DFT results

* ferroelectric orthorhombic (Pca2_1) Hf0.5Zr0.5O2 with 3.12% uncompensated oxygen vacancies (per O site), (001) film, 0% biaxial strain, Hf16Zr16O62 SQS cell, single domain, axis 1 = long axis, axis 3 ∥ P (fluorite reference): r²SCAN+rVV10 (remark: not checked against measurements) piezoelectric constant e33 -1.84 C/m², piezoelectric constant e31 -1.41 C/m², piezoelectric constant e32 -1.60 C/m², piezoelectric constant e15 -0.21 C/m², piezoelectric constant e24 0.67 C/m²
* Ta-substituted ZnO (P63mc, Zn-site dopant fraction 2.78%, dopant concentration 1.2×10²¹ cm⁻³), periodic array of neutral dopants, at the undoped r2SCAN lattice, second-lowest competing form, site symmetry 3m: r2SCAN (remark: not checked against measurements) energy relative to the preferred form with site symmetry 3m 0.68 eV, mean nearest-neighbor distance of Ta 1.878 Å, shortest nearest-neighbor distance of Ta 1.874 Å, longest nearest-neighbor distance of Ta 1.879 Å, displacement of Ta from the lattice site 0.11 Å